{"formula": "gaseous In(EtCp)Me", "case": "name: (ethylcyclopentadienyl)(methyl)indium", "xc": "binary-encounter-Bethe (BEB) theory on G0W0 levels//ωB97X-D3(BJ)", "remark": "not checked against measurements", "electron-impact total ionization cross section (TICS) at 8 eV [Å²]": 0.287, "electron-impact total ionization cross section (TICS) at 10 eV [Å²]": 1.38, "electron-impact total ionization cross section (TICS) at 12 eV [Å²]": 2.73, "electron-impact total ionization cross section (TICS) at 15 eV [Å²]": 5.74, "electron-impact total ionization cross section (TICS) at 20 eV [Å²]": 11.4, "electron-impact total ionization cross section (TICS) at 30 eV [Å²]": 19.5}
{"formula": "clean MgO(100) surface", "case": "one impact of a neutral 50 eV Ar atom, perpendicular impact 0.1 Å from the topmost atom (O), trajectory 0.09 Å from O at the top and 0.10 Å from Mg at −2.1 Å relative to the top, substrate T = 0 K, depth referenced to the highest host atom, negative values above it", "xc": "r²SCAN molecular dynamics", "remark": "one trajectory, not a mean", "ΔPE at 0.8 fs [eV]": -0.03, "ΔPE at 5 fs [eV]": 0.09, "ΔPE at 9.2 fs [eV]": 1.26, "ΔPE at 13.5 fs [eV]": 8.00, "ΔPE at 18.6 fs [eV]": 17.80, "ΔPE at 27.3 fs [eV]": 22.41}
{"formula": "amorphous In-Zn-O with In:Zn = 1:5", "case": "O atom (bonded to 2 In and 2 Zn; 2.86 Å from the defect) at an O vacancy (charge 0; the missing O was bonded to 4 Zn; nearest metals Zn at 1.6 Å, Zn at 1.7 Å, Zn at 1.8 Å, Zn at 2.5 Å and In at 3.0 Å)", "xc": "DFT (r2SCAN)", "remark": "not checked against measurements; a learned potential made the glass; it may ionize in a larger cell; with the core hole its sign may differ", "initial-state O 1s core-level shift (CLS) from the mean O binding energy in the defect-free film [eV]": 0.80, "initial-state O 1s core-level shift (CLS) from the same atom's binding energy in the pristine structure [eV]": 0.23}
{"formula": "amorphous Ga-Zn oxide (Ga:Zn = 2:1)", "case": "nearest metal to an H on metal at an O vacancy holding one H (charge +1)", "xc": "DFT (r2SCAN)", "remark": "such values missed their lab check; a learned potential made the glass; some sites include a lasting rearrangement of the glass", "arithmetic mean of the unsigned ⁷¹Ga quadrupole couplings C_Q (eQV_zz/h) at 23 such gallium sites [MHz]": 18.6, "smallest magnitude of the ⁷¹Ga quadrupole coupling constant C_Q over 23 sites where the metal is Ga [MHz]": 8.4, "⁷¹Ga QCC magnitude (C_Q), max. of 23 sites where the metal is Ga [MHz]": 28.7, "standard deviation (1σ) of the magnitude of the ⁷¹Ga quadrupolar coupling constant C_Q over 23 sites where that atom is Ga [MHz]": 6.2, "⁷¹Ga mean absolute C_Q over 18 sites bonded to 3 O and 1 H [MHz]": 19.4, "⁷¹Ga mean absolute C_Q over 5 sites bonded to 4 O and 1 H [MHz]": 15.7}
{"formula": "hydroxylated wurtzite ZnO(0001), with 5.6 bridging OH per nm²", "case": "reaction O-InCl2* + H2O → O-InCl(OH)* + HCl (co-reactant's ligand exchange; following O-H* + InCl3 → O-InCl2* + HCl; the grafted In is bonded to one O and one OH of the surface), 1.08 nm² cell", "xc": "HSE06-D3(BJ)//r²SCAN+rVV10", "remark": "not checked against measurements; the polar slab has an unscreened field", "ΔE_ads before reaction (negative if bound) [eV]": -1.33, "energy of reaction between isolated reactants and isolated products [eV]": 0.89, "reaction energy ΔE, separated reactants → separated products, at the most favorable site found [eV]": 0.82}
{"formula": "a Si dangling bond (backed by two Si and one O) with Sb in place of the Si near the interface of HfO2/SiO2 on Si(001)", "case": "0.5 Å into the Si from interface 4, the lower (001) face of Si against SiO2", "xc": "hybrid DFT (HSE06)", "remark": "one site in one model", "M_tot (spin) for charge state 0 [Bohr magnetons]": 0.00, "shortest bond length of the Sb atom, to O, charge state 0 [Å]": 1.962, "net atomic charge on the Sb atom from IAO population analysis, charge state 0 [e]": 0.61}
{"formula": "reaction Hf(CH3O)(MeCp)2(CH3)(g) + SiH2Cl2(g) → HfSi(s) + 2 cyclo[C(CH2)CHCHCHCH](g) + HCHO(g) + H2(g) + CH4(g) + 2 HCl(g)", "xc": "r²SCAN+rVV10//rev-vdW-DF2", "remark": "this method missed its lab check, putting depositions too far uphill", "ΔE_elec of reaction [eV]": 7.21, "free energy of reaction, ΔGr, at 200 °C and a partial pressure of 1 bar for each gas [eV]": 3.46, "free energy of reaction, ΔGr, at 300 °C and a partial pressure of 1 bar for each gas [eV]": 2.78, "free energy of reaction, ΔGr, at 400 °C and a partial pressure of 1 bar for each gas [eV]": 2.10}
{"formula": "SiO2", "sg": "P41212", "case": "α-cristobalite structure, in tension along [100], other stresses relaxed", "xc": "DFT (r2SCAN)", "σ_true at 32.5% tensile strain [GPa]": 44.2, "σ_true at 35% tensile strain [GPa]": 47.7, "σ_true at 36.7% tensile strain [GPa]": 49.8, "σ_true at 37.1% tensile strain [GPa]": 50.1, "σ_true at 37.5% tensile strain [GPa]": 49.9, "σ_true at 38.1% tensile strain [GPa]": 48.7}